{"compound": "ion-pair production in the gas phase (e + RhFCl → RhCl⁺ + F⁻ + e)", "method": "r²SCAN-D4//ωB97X-D3(BJ)", "remark": "not checked against measurements", "thermochemical threshold energy at 0 K [eV]": 9.71}
{"compound": "the gas-phase dissociative electron attachment e⁻ + SnMe3(acac) → SnMe3⁻ + acac", "system": "acac: acetylacetonato", "method": "PBE0-D3(BJ)//ωB97X-D3(BJ)", "remark": "not checked against measurements", "thermochemical threshold energy at 0 K [eV]": 1.67}
{"compound": "dissociative (e,2e) reaction of gas-phase C2F3I leading to neutral CFICF and the F⁺ ion", "system": "parent molecule: trifluoroiodoethylene", "method": "B2GP-PLYP-D3(BJ)//ωB97X-D3(BJ)", "remark": "this method's mean absolute error is over its lab check's limit", "thermochemical threshold energy at 0 K [eV]": 22.69}
{"compound": "gas-phase ion-pair formation e⁻ + NEt → C2H5⁻ + N⁺ + e⁻", "system": "parent molecule: ethylnitrene", "method": "PBE0-D3(BJ)//ωB97X-D3(BJ)", "remark": "not checked against measurements", "thermochemical threshold energy at 0 K [eV]": 18.34}